compound & symmetry & case & theory & remark & result \\
\hline
zinc-blende CdTe & F-43m & Fe substituting for Cd, 1 in 16 & WC & - & total magnetic moment per cell 4.074 μB; largest local spin magnetic moment μ$_{spin}$ 3.116 μB \\
FeCo$_{9}$ & P$\bar{6}$m2 & Ni-for-Co substitution (site 5 of 5), 11.1% Ni & DFT-r2SCAN & - & total magnetic moment per cell 17.76 μB; largest local spin magnetic moment μ$_{spin}$ 2.852 μB \\
(010)-oriented SrLaO$_{4}$ surface & Cm & 10.1 Å film & HISS & doubtful: it includes the strain energy of another functional's geometry & surface energy per unit area 0.69 J/m² \\
CaZnAl & - & (100) slab, about 9 Å thick (on the ordered crystal's own axes), with In for the outermost Al & BEEF-vdW & - & computed bandgap 0.00 eV \\
V11W2 & R-3m & neutral V vacancy (6-fold site), 52-atom cell, W-rich & SG4 & doubtful: it includes the strain energy of another functional's geometry & formation energy E$_{f}$ 2.55 eV \\
NbW$_{2}$MoS$_{8}$ & Imm2 & neutral S vacancy (site 3 of 4), 24-atom cell, from the pure elements & HSE06+D3(BJ) & doubtful: it includes the strain energy of another functional's geometry & formation energy E$_{f}$ 4.30 eV \\
ordered Sn$_{0.5}$Ge$_{0.5}$Se & P3m1 & Bi-for-Ge substitution (site 2 of 3), 1 in 9 & MACE-MPA-0 (machine-learned potential) & - & substitution energy -0.17 eV \\
(001)-oriented WMo$_{2}$Si$_{6}$ surface & Fmmm & 13.6 Å film & DFT-HSE06 & - & N(E) within ~0.2 eV of E$_{F}$ 0.188 states/eV per atom \\
SnSi$_{6}$C & Cm & - & rev-vdW-DF2 & doubtful: it includes the strain energy of another functional's geometry & formation enthalpy 0.21 eV/atom \\
Ti$_{4}$RhAg & - & (110) slab, about 8 Å thick, with Ir for the outermost Rh & DFT-r2SCAN & - & total magnetic moment per atom 0.33 Bohr magnetons per atom \\
Ni5Cu4 & I4/mmm & - & DFT-HSE06 & doubtful: the run may have ended in a false, metastable or unconverged electronic or spin state & total magnetic moment per atom 0.38 Bohr magnetons per atom \\
Cs3PS3 & R3m & neutral Cs interstitial, 56-atom cell & r2SCANh & - & computed largest gap near E$_{F}$ 1.531 eV; computed highest occupied to lowest unoccupied eigenvalue gap 1.314 eV; total magnetic moment per cell 1 μB; largest local spin magnetic moment μ$_{spin}$ 0.230 μB \\
MnNi5Zn6 & Immm & (001) surface, 16.9 Å film & DFT-HSE06 & - & N(E) within ~0.2 eV of E$_{F}$ 0.253 states/eV per atom; spin polarisation near the Fermi level -12.98 %; largest local spin magnetic moment μ$_{spin}$ 4.065 μB \\
Ti$_{3}$WMo$_{2}$B$_{4}$ & Amm2 & neutral N in an interstitial position, 30-atom cell, from the pure elements & DFT-HSE06 & doubtful: it includes the strain energy of another functional's geometry & formation energy E$_{f}$ -0.16 eV \\
Cu$_{3}$N & Pm$\bar{3}$m & Cd-for-Cu substitution, 1 in 24 & r2SCAN+SOC & doubtful: it includes the strain energy of another functional's geometry & substitution energy 0.39 eV \\
AuSn3 & C2 & - & DFT-r2SCAN & - & N(E) within ~0.4 eV of E$_{F}$ 0.415 states/eV per atom \\